- Ti5BaO11 (space group P21/c), neutral oxygen-site vacancy (site 11 of 11), 68-atom cell: r²SCAN mean radial shift ⟨Δr⟩ of the defect's first neighbours (negative if inward) 0.055 Å, max. displacement of host atoms 0.095 Å
- double perovskite UMgBa2O6, neutral magnesium-on-uranium antisite, 40-atom cell: GGA-PBEsol mean radial shift ⟨Δr⟩ of the defect's first neighbours (negative if inward) 0.011 Å, max. displacement of host atoms 0.153 Å
- Nb2BaLi2O7 (space group I4/mmm), neutral lithium-on-niobium antisite, 24-atom cell: GGA-PBEsol mean radial shift ⟨Δr⟩ of the defect's first neighbours (negative if inward) 0.063 Å, max. displacement of host atoms 0.194 Å
- HfIr2Zn (space group Fm-3m), neutral Hf vacancy, 32-atom cell: r²SCAN mean radial shift ⟨Δr⟩ of the defect's first neighbours (negative if inward) -0.069 Å, max. displacement of host atoms 0.069 Å
- Ta2TiZrSi8 (space group Amm2), neutral zirconium-on-tantalum antisite, 36-atom cell: r²SCAN mean radial shift ⟨Δr⟩ of the defect's first neighbours (negative if inward) 0.029 Å, max. displacement of host atoms 0.049 Å
- K4RuN6O12 (space group R-3), neutral K vacancy (site 2 of 2), 46-atom cell: r²SCAN mean radial shift ⟨Δr⟩ of the defect's first neighbours (negative if inward) 0.165 Å, max. displacement of host atoms 0.286 Å
- SnGe4SiN8 (space group I-4), neutral silicon-on-germanium antisite, 28-atom cell: HSE mean radial shift ⟨Δr⟩ of the defect's first neighbours (negative if inward) -0.092 Å, max. displacement of host atoms 0.105 Å
- Al2Ga2NP3 (space group R3m), neutral phosphorus-on-nitrogen antisite, 32-atom cell: r²SCAN mean radial shift ⟨Δr⟩ of the defect's first neighbours (negative if inward) 0.264 Å, max. displacement of host atoms 0.264 Å